Calculations on tetragonal SrGa2Al2 (I4/mmm) with r2SCAN yield a number of electrons in occupied 4s states per Ga atom of 1.1, a centroid of the occupied Ga 4s PDOS (E_F = 0) of -6.34 eV, a number of electrons in occupied 4p states per Ga atom of 2.3, a centroid of the occupied Ga 4p PDOS (E_F = 0) of -3.18 eV, a number of electrons in occupied 3p states per Al atom of 2.3 and a centroid of the occupied Al 3p PDOS (E_F = 0) of -3.14 eV.

With r2SCAN, we obtain for CaLa2PtAl3Ge2 (Amm2) a number of electrons in occupied 5d states per La atom of 2.3, a centroid of the occupied La 5d PDOS (E_F = 0) of -2.72 eV, a number of electrons in occupied 4f states per La atom of 0.2, a centroid of the occupied La 4f PDOS (E_F = 0) of -2.03 eV, a number of electrons in occupied 5d states per Pt atom of 8.9 and a centroid of the occupied Pt 5d PDOS (E_F = 0) of -4.13 eV.